First-principles data

[HSE12s] rhombohedral Mg₂Sc₃MnS₈ in R3̄m, neutral copper interstitial defect, 28-atom supercell: total spin magnetic moment of the cell = 9 Bohr magnetons, largest local magnetic moment (spin contribution) = 4.404 Bohr magnetons
[DFT-PBEsol] orthorhombic Pd₂In(001) in Pnma, 16.5 Å thin film: work function Φ = 4.48 eV
[AM05] hexagonal VPt₃(0001) in P6₃/mmc, 4.5 Å thin film: total magnetic moment per atom = 0.06 μ_B/atom
[DFT-PBEsol] NbV4Mn5 in P4/mmm: heat of formation = -0.26 eV atom⁻¹
[hybrid DFT (HSE06)] tetragonal Ba₂SrAu in P4/mmm, cesium substitutional on barium, sublattice concentration 1/16: ΔE_sub = 0.87 eV
[hybrid DFT (HSE06)] tetragonal NbPt₉Ga₂ in P4/mmm, cadmium substitutional on gallium, sublattice concentration 1/4: ΔE_sub = 1.02 eV
[r2SCAN+D3(BJ)-ATM] orthorhombic Ru₃CuAl₆ in Amm2: DOS within ~0.2 eV of EF = 0.328 states/eV per atom
[PET-OMat-S (machine-learned potential)] tetragonal MoPd₄ in I4/m, neutral molybdenum-on-palladium antisite, Mo-rich limit, 30-atom supercell: energy of formation = 0.47 eV
[PBEsol+DMFT] tetragonal Fe₄CoNi₁₁ in P4/mmm, copper substitutional on iron (site 3 of 3), 25% Cu doping: largest long-lived d-shell local moment in the paramagnetic state = 2.478 Bohr magnetons, largest unscreened (instantaneous) d-shell local moment = 2.707 Bohr magnetons
[DFT (LDA)] orthorhombic Y₂LuSc₃Pd₆ in Immm: DOS within ~0.4 eV of EF = 0.692 states/eV per atom
[DFT (LDA)] monoclinic TaMoCuAl₈ in Cm, neutral aluminum vacancy defect (next to 8 Al, 1 Mo and 3 Ta), 33-atom supercell: DOS within ~0.4 eV of EF = 0.334 states/eV per atom
[TM] monoclinic VPO₄F in C2/c: largest local magnetic moment (spin contribution) = 0.970 Bohr magnetons